Gd:Hf0.5Zr0.5O2 in the antipolar Pbca phase, 6.25 cation% Gd, with compensating V_O on 1.56% of O sites (epitaxially strained to the (111) plane of the polar phase at -3% biaxial strain, in its own lowest-energy orientation, single Hf15Zr15Gd2O63 SQS) was studied in r²SCAN+rVV10, where its effective coordination of Gd atoms equals 6.4, its mean bond length of gadolinium atoms equals 2.261 Å, its effective coordination of Hf atoms equals 6.7, its mean bond length of hafnium atoms equals 2.111 Å, its effective coordination of Zr atoms equals 6.7 and its mean bond length of zirconium atoms equals 2.123 Å.
Within r²SCAN+rVV10, antipolar orthorhombic Hf0.5Zr0.5O2 (Pbca) with 12.5 cat.% Gd, 6.25 cat.% Ti and charge-compensating oxygen vacancies (3.12% of O sites) (zero stress, one Hf13Zr13Gd4Ti2O62 special quasirandom structure (SQS)) is found to have an effective coordination of Gd atoms of 6.6, a mean bond length of gadolinium atoms of 2.299 Å, an effective coordination of Hf atoms of 6.7, a mean bond length of hafnium atoms of 2.131 Å, an effective coordination of Zr atoms of 6.5 and a mean bond length of zirconium atoms of 2.141 Å.
Within r²SCAN+rVV10, polar orthorhombic (Pca21) ZrO2 with Gd on 6.25% of the cation sites and compensating vacancies on 1.56% of the O sites ((001) film at 0% biaxial strain, one quasi-random Zr30Gd2O63 cell) is found to have an effective coordination of Gd atoms of 6.9, a mean bond length of gadolinium atoms of 2.325 Å, an effective coordination of Zr atoms of 6.6, a mean bond length of zirconium atoms of 2.143 Å, an effective coordination of O atoms of 3.4 and a mean bond length of oxygen atoms of 2.148 Å.
Within r²SCAN+rVV10, monoclinic (P21/c) ZrO2 with Gd on 18.8% of the cation sites and compensating vacancies on 4.69% of the O sites (stress-free, one quasi-random Zr26Gd6O61 cell) is found to have an effective coordination of Gd atoms of 6.6, a mean bond length of gadolinium atoms of 2.314 Å, an effective coordination of Zr atoms of 6.4, a mean bond length of zirconium atoms of 2.133 Å, an effective coordination of O atoms of 3.3 and a mean bond length of oxygen atoms of 2.155 Å.